DFT results

rhombohedral ordered CdSe0.25Te0.75 in R3m, rhombohedral, ε_biax = +1% in the (10-10) plane by optB88-vdW (remark: doubtful: the gap is so narrow that the bands may be crossed or inverted) => calculated VBM–CBM gap 0.12 eV